DFT results

amorphous Si₂₈B₂₄N₅₄C₈H₁₀ cell representing SiBCN with 8 at.% H, reaction B-C + HF → B-F + H-C of one molecule with one B-C bond, for the bond with the lowest-energy transition state found | PBE0-D3(BJ) on r2SCAN+rVV10 geometries (remark: barely checked against measurements; the glass is a bond-switching model; this glass's gap and easiest reactions may be those of defects; probably about 0.2 eV too low, to judge by coupled cluster on molecules; the molecule may have easier ways to react) | activation barrier (from the molecule's lowest state beside the bond) 0.96 eV
Si(100)-(2×1), with one F on each dimer atom, etch step F2(g) → F (on a further Si) + F (on a further Si and its neighbour Si), with the surface's Si-Si parted (the first reaction of F2 near the C-Si dimer bond of (*Si)2(*SiF)CF; C in place of the reacting Si atom), 1.18 nm² cell | HSE06-D3(BJ)//r2SCAN+rVV10 (remark: r2SCAN+rVV10 missed its lab check on barriers; another bond may react more easily) | activation barrier (from the adsorbed state) 0.09 eV | transition-state energy (relative to the separated reactants) 0.02 eV | reverse barrier 5.81 eV | overall barrier (largest rise from any state to a later one) 0.09 eV
amorphous SiO2 with 4.1 OH per nm², reaction O-H* + SiMe3(OMe) → O-SiMe3* + MeOH (first ligand exchange), 1.45 nm² cell | r2SCAN+rVV10 (remark: this method missed its lab check on barriers; one patch of a glass that a learned potential made) | activation barrier (from the adsorbed state) 1.44 eV | transition-state energy (relative to the separated reactants) 0.40 eV | reverse barrier (from the adsorbed products) 1.24 eV | overall barrier (largest rise from any state to a later one, desorption included) 1.44 eV
N-adatom-decorated GaN(0001)-(2×2) covered with H apart from the reacting site, reaction SiH3* + H* → SiH4(g) (recombinative desorption) at an adatom and the nearest rest atom (N-SiH3 and Ga-H), 1.05 nm² supercell | RPBE//r2SCAN+rVV10 (remark: r2SCAN+rVV10 missed its lab check on barriers) | activation barrier 2.77 eV | reverse barrier (from the adsorbed products) 0.02 eV | overall barrier (largest rise from any state to a later one, desorption included) 2.77 eV
otherwise H-covered 4H-SiC(000-1) with bilayer steps, reaction H(g) + Cl* → HCl(g) (abstraction by a radical) at a surface Si atom at a step's edge, a neighbouring Si bears H, 2.62 nm² cell | ωB97M-V//r2SCAN+rVV10 with a CCSD(T) cluster correction (remark: r2SCAN+rVV10 missed its lab check on barriers) | activation barrier (from the adsorbed state) 0.75 eV | transition-state energy (relative to the separated reactants) 0.74 eV | reverse barrier (from the adsorbed products) 0.57 eV | overall barrier (largest rise from any state to a later one, desorption included) 0.75 eV
a-Al₂O₃ (7.2 OH/nm²), reaction O-H* + HfI4 → O-HfI3* + HI, surface cell area 1.11 nm² | HSE06-D3(BJ)//r2SCAN+rVV10 (remark: r2SCAN+rVV10 missed its lab check on barriers; a higher saddle may lie on the way; a lower path may exist; includes a surface proton's move; one patch of a glass that a learned potential made; other bonds change too; the slab has a lower form) | activation barrier (from the adsorbed state) 1.12 eV
pristine Mo(110) surface, reaction Et* → CH2=CH2* + H* (ligand's decomposition on a metal; following C2H6 → Et* + H), 1.12 nm² supercell | RPBE//r2SCAN+rVV10 | activation barrier 0.33 eV | reverse barrier 0.32 eV
Si(001)-(2×1):H at an in-plane strain of +3.0%, reaction Ge (second layer) + Si (top layer) → Ge (top layer) + Si (second layer) (direct exchange between the top two layers; the two bonded atoms swap places directly, with no adatom or vacancy to help), 2.51 nm² supercell | HSE06-D3(BJ)//r2SCAN+rVV10 (remark: not checked against measurements) | activation barrier 3.65 eV | reverse barrier 3.53 eV
(0001) surface of β-Si₃N₄ covered by 6.0 NH₂ and 6.0 NH per nm², reaction N-Hf(NEtMe)3* + NH3 → N-Hf(NH2)(NEtMe)2* + HNEtMe (co-reactant's ligand exchange; following N-H* + Hf(NEtMe)4 → N-Hf(NEtMe)3* + HNEtMe; the grafted Hf is bonded to one NH and one NH2 of the surface), 1.50 nm² supercell | r2SCAN+rVV10 (remark: this method missed its lab check on barriers) | activation barrier (from the adsorbed state) 0.97 eV | transition-state energy (relative to the separated reactants) 0.26 eV | reverse barrier (from the adsorbed products) 0.30 eV
Ge(001)-(2×1):H surface, apart from the reacting sites, reaction GeH4(g) → GeH3* + H* (dissociative adsorption; GeH3 goes to the Ge atom and H to the Sn atom) at the two atoms of one dimer (bare Ge and bare Sn), 2.56 nm² supercell | HSE06-D3(BJ)//r2SCAN+rVV10 with a ωB97M-V cluster correction (remark: r2SCAN+rVV10 missed its lab check on barriers) | activation barrier (from the adsorbed state) 1.35 eV | transition-state energy (relative to the separated reactants) 0.90 eV | overall barrier (largest rise from any state to a later one) 1.35 eV
amorphous Ta₂O₅ substrate (OH coverage 4.7 nm⁻²) bearing the MoCl₄* and Cl* fragments of MoCl₅ in a relaxed configuration where Mo has pulled one O off the surface, reaction MoOCl4* + H2 → MoHCl4(OH)*, surface cell area 1.27 nm² | rev-vdW-DF2//r2SCAN+rVV10 (remark: not checked against measurements; a higher saddle may lie on the way; one patch of a glass that a learned potential made; the precursor's own reaction is doubtful; the reference surface relaxed to a lower form; the slab has a lower form) | activation barrier (from the adsorbed state) 1.86 eV | transition-state energy (relative to the separated reactants) 1.78 eV
bare W(110), reaction Ta(NtBu)(NMe2)3 → Ta(NMe2)3* + NtBu* (Ta(NtBu)(NMe2)3 = (tert-butylimido)tris(dimethylamido)tantalum), 1.13 nm² cell | RPBE//r2SCAN+rVV10 (remark: r2SCAN+rVV10 missed its lab check on barriers; crowded by its periodic images) | activation barrier (from the adsorbed state) 0.98 eV | transition-state energy (relative to the separated reactants) 0.66 eV
hydroxylated monoclinic HfO2(-111), with 2.3 terminal OH and 2.3 bridging OH per nm², reaction SiMe3(NMe2) → SiMe3* + NMe2* (with further changes of bonds; SiMe3(NMe2) = (dimethylamino)trimethylsilane), 1.31 nm² cell | ωB97M-V//r2SCAN+rVV10 (remark: r2SCAN+rVV10 missed its lab check on barriers; a lower path may exist) | activation barrier (from the adsorbed state) 1.21 eV | transition-state energy (relative to the separated reactants) -0.12 eV
pristine Ru(0001), reaction C6H13S* → C6H13* + S* at a full inhibitor layer of hexanethiol (bound by HexSH → C6H13S* + ½ H2; 5.7 per nm²), surface cell area 1.57 nm² | r2SCAN+rVV10 (remark: this method missed its lab check on layers' densities and losses) | activation barrier 0.78 eV
ZnF₂(110) surface, ligand transfer F* + BCl3 → Cl* + BFCl2, which hands Cl to a top Zn atom (originally bonded to 5 F), 1.65 nm² supercell | ωB97M-V//r2SCAN+rVV10 (remark: r2SCAN+rVV10 missed its lab check on barriers; no saddle was found) | activation barrier (from the adsorbed state) 0.38 eV | overall barrier (largest rise from any state to a later one, desorption included) 0.38 eV
Si₂N₂O in the amorphous state, reaction Si-O + H2O → Si-OH + H-O of one molecule with one Si-O bond, mean value for 3 representative bonds | PBE0-D3(BJ) on r2SCAN+rVV10 geometries (remark: barely checked against measurements; a learned potential made the glass; probably about 0.2 eV too low, to judge by coupled cluster on molecules; at some sites the attacked bond doesn't fully break; at some sites it includes the molecule's move from another atom, where it may react more easily) | activation barrier (from the molecule's lowest state beside the bond) 2.41 eV
Mo(CO)₅* on a-TiO₂ (4.1 OH/nm², formed via Mo(CO)₆ → Mo(CO)₅* + CO), reaction Mo(CO)5* + H2 → Mo(CO)4(H2)* + CO, surface cell area 1.46 nm² | HSE06-D3(BJ)//r2SCAN+rVV10 (remark: not checked against measurements; one patch of a glass that a learned potential made; the ligand could probably leave far faster unaided) | activation barrier (from the adsorbed state) 1.09 eV | transition-state energy (relative to the separated reactants) 1.00 eV
Cl-covered Ge(001)-2×1, reaction H(g) + Cl* → HCl(g) (abstraction by a radical) at a surface Ge atom, 2.56 nm² cell | HSE06-D3(BJ)//r2SCAN+rVV10 with a CCSD(T) cluster correction (remark: r2SCAN+rVV10 missed its lab check on barriers) | activation barrier (from the adsorbed state) 0.22 eV | transition-state energy (relative to the separated reactants) 0.21 eV | reverse barrier (from the adsorbed products) 1.37 eV | overall barrier (largest rise from any state to a later one, desorption included) 0.23 eV
TiSi₂O₆ in the amorphous state, reaction Ti-O + H2O → Ti-OH + H-O of one molecule with one Ti-O bond, for cleavage of one typical Ti–O bond of length 1.79 Å, Ti center bound to 4 O, departing O bound to 1 Si and 1 Ti, Ti–O–Si angle 165° | PBE0-D3(BJ) on r2SCAN+rVV10 geometries (remark: barely checked against measurements; a learned potential made the glass; other bonds change too; probably about 0.2 eV too low, to judge by coupled cluster on molecules; the search is unsure in glasses with a metal; the attacked bond doesn't fully break) | activation barrier (from the molecule's lowest state beside the bond) 1.30 eV
a-WO₃ surface (4.1 OH nm⁻²) representing the native oxide of tungsten, reaction O-H* + MoO2(acac)2 → O-MoO(OH)(acac)2* (MoO2(acac)2 = bis(acetylacetonato)dioxomolybdenum), surface cell area 1.46 nm² | r2SCAN+rVV10 (remark: this method missed its lab check on barriers; a lower path may exist; one patch of a glass that a learned potential made) | activation barrier (from the adsorbed state) 0.75 eV | transition-state energy (relative to the separated reactants) -0.75 eV
Y₂Si₂O₇ in the amorphous state, reaction Si-O + H2O → Si-OH + H-O of one molecule with one Si-O bond, mean value for 2 representative bonds | rev-vdW-DF2 on r2SCAN+rVV10 geometries (remark: barely checked against measurements; a learned potential made the glass; probably about 0.2 eV too low, to judge by coupled cluster on molecules; the search is unsure in glasses with a metal; many such bonds gave no path; the molecule may have easier ways to react; includes the molecule's move from another atom, where it may react more easily; at some sites a higher saddle may lie on the way) | activation barrier (from the molecule's lowest state beside the bond) 1.02 eV
Au(111) with 3.4×10¹⁴ cm⁻² F adsorbed on the terrace, etch step *AuF2 + *F → AuF3(g) (the Au is an adatom, and takes F from the terrace), 1.16 nm² supercell | RPBE//r2SCAN+rVV10 (remark: not checked against measurements; a higher saddle may lie on the way) | activation barrier 0.71 eV | reverse barrier (from the adsorbed products) 0.33 eV | overall barrier (largest rise from any state to a later one, desorption included) 1.69 eV